| Formula | System | Theory | Remark | Result |
|---|---|---|---|---|
| amorphous In-Ga-Zn oxide (In:Ga:Zn = 1:4:1) | O atom (bonded to 3 Ga at 1.87 to 2.02 Å), defect-free, quenched sample 5 | HSE06 on r²SCAN geometries | such values missed their lab check; a learned potential made the glass | ¹⁷O quadrupole coupling constant (C_Q) 5.24 MHz |
| a-InGaZnO (In:Ga:Zn = 1:2:1) | O atom (bonded to 2 In and 1 Ga at 1.87 to 2.17 Å), defect-free, quenched sample 7 | HSE06 on r²SCAN geometries | such values missed their lab check; a learned potential made the glass | ¹⁷O quadrupole coupling constant (C_Q) 6.14 MHz |
| amorphous In-Zn oxide (In:Zn = 1:2) | O atom (bonded to 2 In and 1 Zn; to 2 In and 2 Zn without the defect; 3.99 Å from the defect) at an O vacancy (charge +2; the missing O was bonded to 1 In and 3 Zn; nearest metals Zn at 1.9 Å, Zn at 2.3 Å, In at 2.3 Å, Zn at 2.6 Å and Zn at 2.9 Å) | HSE06 on r²SCAN geometries | such values missed their lab check; a learned potential made the glass | ¹⁷O quadrupole coupling constant (C_Q) 3.82 MHz |
| amorphous indium zinc oxide with an atomic In:Zn ratio of 5:1 | O atom (neighbours In at 2.11 Å (which has 5 O), In at 2.16 Å (5 O), In at 2.18 Å (6 O), In at 2.49 Å (6 O); 3.35 Å from the defect) at an O vacancy with one H 2.8 Å away (charge -1; as H on metal; the missing O was bonded to 2 In and 1 Zn; the metals nearest to the vacant site are In at 1.8 Å, Zn at 1.9 Å, In at 2.5 Å, Zn at 2.7 Å and In at 3.6 Å) | HSE06 on r²SCAN geometries | such values missed their lab check; a learned potential made the glass; it may ionize in a larger cell; metals trap two of the electrons, and in HSE06 such forms are almost never as stable as charge +1 | ¹⁷O quadrupole coupling constant (C_Q) -2.18 MHz; ηQ 0.71 |
| amorphous Ga-Zn oxide (Ga:Zn = 1:2) | O atom (bonded to 4 Zn; 2.92 Å from the defect) at an O vacancy holding one H (charge +1; as H on metal; the missing O was bonded to 1 Ga and 3 Zn; nearest metals Zn at 1.8 Å, Zn at 1.9 Å, Zn at 2.8 Å, Ga at 3.0 Å and Zn at 3.2 Å) | HSE06 on r²SCAN geometries | such values missed their lab check; a learned potential made the glass; includes a lasting rearrangement of the glass | ¹⁷O quadrupole coupling constant (C_Q) 1.86 MHz |
| amorphous gallium zinc oxide with an atomic Ga:Zn ratio of 5:1 | O atom (bonded to 2 Ga and 1 Zn; 2.01 Å from the defect) at interstitial H (charge -1; as a hydroxyl; nearest metals Ga at 2.5 Å, Ga at 2.8 Å, Ga at 2.8 Å, Ga at 2.8 Å and Zn at 3.2 Å) | r²SCAN | such values missed their lab check; a learned potential made the glass; metals trap two of the electrons | ¹⁷O quadrupole coupling constant (C_Q) 3.18 MHz; ηQ 0.52 |
| a-InGaZnO (In:Ga:Zn = 1:3:2) | O atom (bonded to 2 Ga and 1 Zn; 2.90 Å from the defect) at an O vacancy (charge 0; the missing O was bonded to 2 Ga and 1 Zn; nearest metals Ga at 1.5 Å, Ga at 1.5 Å, Zn at 2.0 Å, Ga at 2.9 Å and Zn at 3.5 Å) | HSE06 on r²SCAN geometries | such values missed their lab check; a learned potential made the glass | ¹⁷O quadrupole coupling constant (C_Q) 5.69 MHz |
| amorphous In2O3 (a-In2O3) | O atom (bonded to 4 In at 2.06 to 2.39 Å), defect-free, quenched sample 6 | r²SCAN | such values missed their lab check; a learned potential made the glass | ¹⁷O quadrupole coupling constant (C_Q) -1.64 MHz; ηQ 0.25 |